{"compound": "La3Co2O7", "space_group": "I4/mmm", "method": "GGA-PBEsol", "remark": "doubtful", "total magnetic moment per atom [μB per atom]": 0.2}
{"compound": "tetragonal MnNiP", "space_group": "No. 129", "method": "WC", "total magnetic moment per atom [μB per atom]": 0.7}
{"compound": "HfTaMoS6", "space_group": "R3", "method": "r2SCAN+rVV10", "total magnetic moment per atom [μB per atom]": 0.3}
{"compound": "Ta2Mn3Al", "space_group": "Cmmm", "system": "+2.4% biaxial strain in the (001) plane, other dimensions held", "method": "GGA-PBEsol", "total magnetic moment per atom [μB per atom]": 0.3}
{"compound": "MgRh6Ni", "space_group": "C2/m", "method": "r2SCAN meta-GGA", "total magnetic moment per atom [μB per atom]": 0.2}
{"compound": "MnPd3Au4", "space_group": "Immm", "method": "BEEF-vdW", "total magnetic moment per atom [μB per atom]": 0.6}
{"compound": "rhombohedral CaRuPb2O6", "space_group": "No. 148", "system": "uniaxial ε_[1-100] = +4.5%, ε_⊥ = 0", "method": "r2SCAN+rVV10", "total magnetic moment per atom [μB per atom]": 0.2}
{"compound": "USbBi", "space_group": "P4/nmm", "system": "+1.2% biaxial strain in the (001) plane", "method": "HISS", "total magnetic moment per atom [μB per atom]": 0.0}